Calculated properties

PBEsol predicts that Co3Pd4Ni3 [Cm, No. 8] (-2.4% [100] uniaxial strain, lateral dimensions fixed) has an average DOS within approximately ±0.2 eV of the Fermi level of 1.154 states/eV per atom, a spin polarization ratio near the Fermi energy of -74.76 %, a largest on-site spin moment of 1.910 μB, a strain energy of 6.459 meV/atom and an applied uniaxial stress (σ > 0 for tension) of -7.308 GPa.

r²SCAN gives BaH2GeO4 [I-42d, No. 122] (remark: doubtful) an orientationally averaged effective hole mass (harmonic average) of 4.634 m0.